Calculated properties

MnPd12Zn3 (space group P4/mmm) by r2SCAN => computed band gap 0.00 eV